Simulation summary

compound	case	theory	remark	⁶⁷Zn isotropic hyperfine interaction A_iso [MHz]	b(⁶⁷Zn) (hyperfine convention A∥ = a + 2b) [MHz]
wurtzite ZnO	Os incorporated on the Zn sublattice, charge +3, spin 1/2, about Cs symmetry, nucleus: Zn with 3 O at 1.89 to 1.97 Å, 3.11 Å from the atom with the most spin	PBEsol on HSE06 geometries	the isotropic part lacks core polarization	19.3	0.63